r²SCAN gives Cd2 S1 Se2 Zn1 (space group Cmc21) (uniaxially strained by +1.2% along [100]) a volume per atom of 25.5 Å³/atom.
RPA@PBEsol predicts that Ni1 Ru2 Sn1 (space group P4/mmm) (remark: doubtful: it includes the strain energy of another functional's geometry) has a formation enthalpy of 0.04 eV per atom.
HSE gives Hf1 N2 V1 W2 (space group Amm2) a calculated energy gap of 0.00 eV.
GGA-PBEsol predicts that TiWCo5CuAl4 (space group Pmmm) has a magnetic moment of 0.13 μ_B/atom.
r²SCAN-L gives Ag2 Ga3 Sc6 Sn1 (space group I4mm) a near-Fermi-level density of states (DOS, window half-width ≈ 0.4 eV) of 0.761 states/eV per atom.
G0W0+BSE gives LaAlSe2 (space group Cm) a 50th-percentile optical transition energy of 3.603 eV.
optPBE-vdW predicts that Co1 Ge1 Mn2 (space group P4/mmm) has a volume per atom of 12.2 Å³/atom.
GGA-PBEsol predicts that Sn6S5 (space group C2/m) (on the lattice of Pb6S5) has an average nearest-neighbor distance ⟨dNN⟩ of 2.732 Å and a ⟨dNN⟩ (Sn site, 5-fold coordination) of 2.937 Å.
DFT-LDA predicts that orthorhombic MnAl6 (under uniaxial strain of -2.25% in the [001] direction, other dimensions fixed) has a near-Fermi-level density of states (DOS, window half-width ≈ 0.4 eV) of 0.333 states/eV per atom.
DFT-LDA gives spinel CuCr2Te4 (collinear uudd ordering) a magnetic moment of 0.00 μ_B/atom. Experimentally, CuCr2Te4 (normal spinel, Fd-3m) has a saturation moment per atom of 0.704 μB.
r²SCAN+D3(BJ)-ATM gives C4HN5 (space group P21/c) a calculated smallest valence-to-conduction band gap at the same k-point of 4.250 eV.
GGA-PBEsol gives Cd1 La1 P1 Se1 (space group R-3m) (in the unit cell of LaCdPS) a bulk modulus B of 75 GPa.